Simulation summary

CsAgHgSe$_2$ in Cmme | r2SCAN+rVV10 | electron density of states mass 0.28 m_e | effective density of conduction states at 300 K 3.7e+18 per cm³ | distance to the next conduction band 0.44 eV | hole mass 0.69 m_e | hole density of states mass 0.77 m_e | effective density of valence states at 300 K 1.7e+19 per cm³
Tl2SrO2 in R-3m | r2SCAN+rVV10 | electron density of states mass 0.28 m_e | effective density of conduction states at 300 K 3.7e+18 per cm³ | distance to the next conduction band 3.62 eV | hole mass 0.86 m_e | hole density of states mass 4.8 m_e | effective density of valence states at 300 K 2.6e+20 per cm³
CaTiSb(PO$_4$)$_3$ in R3c | r2SCAN | electron density of states mass 14 m_e | effective density of conduction states at 300 K 1.3e+21 per cm³ | distance to the next conduction band 0.00 eV | hole mass 13 m_e | hole density of states mass 19 m_e | effective density of valence states at 300 K 2.1e+21 per cm³
Gd$_2$PoS$_2$ in P$\bar{3}$m1 | r2SCAN+rVV10 | electron density of states mass 1.4 m_e | effective density of conduction states at 300 K 4.2e+19 per cm³ | distance to the next conduction band of its spin 0.21 eV | hole mass 0.87 m_e | hole density of states mass 1.1 m_e | effective density of valence states at 300 K 2.7e+19 per cm³
GeVTe$_6$ in C2/m | r2SCAN+rVV10 | electron density of states mass 1.0 m_e | effective density of conduction states at 300 K 2.5e+19 per cm³ | distance to the next conduction band of its spin 0.13 eV | hole mass 0.24 m_e | hole density of states mass 0.58 m_e | effective density of valence states at 300 K 1.1e+19 per cm³
LiRaRhF$_6$ in P312 | r2SCAN | electron density of states mass 18 m_e | effective density of conduction states at 300 K 1.9e+21 per cm³ | distance to the next conduction band 0.04 eV | hole mass 21 m_e | hole density of states mass 20 m_e | effective density of valence states at 300 K 2.3e+21 per cm³
Cs2Ce2SnSe6 in C2/m | r2SCAN+rVV10 | electron density of states mass 26 m_e | effective density of conduction states at 300 K 3.4e+21 per cm³ | distance to the next conduction band 0.00 eV | hole mass 5.4 m_e | hole density of states mass 7.8 m_e | effective density of valence states at 300 K 5.5e+20 per cm³
NaAc$_2$NbO$_6$ in P2$_1$/c | r2SCAN | electron density of states mass 2.4 m_e | effective density of conduction states at 300 K 9.1e+19 per cm³ | distance to the next conduction band 0.16 eV | hole mass 4.4 m_e | hole density of states mass 8.4 m_e | effective density of valence states at 300 K 6.2e+20 per cm³